First-principles data

r²SCAN predicts that NaBaZrBiO6 (P4_2/mmc) has an energy difference ΔE with respect to the F-43m ordered configuration of 1.160 meV/atom. LDA+U gives CsRbMnHgF6 (P4/nmm) (remark: doubtful: it includes the strain energy of another functional's geometry) an energy difference ΔE with respect to the F-43m ordered configuration of -7.128 meV/atom. r²SCAN predicts that BaSrHfSnO6 (P4_2/mmc) (remark: doubtful: it includes the strain energy of another functional's geometry) has an energy difference ΔE with respect to the F-43m ordered configuration of 5.177 meV/atom. GGA-PBEsol predicts that CsRbSCl6 (P4_2/mmc) has an energy difference ΔE with respect to the F-43m ordered configuration of -0.517 meV/atom.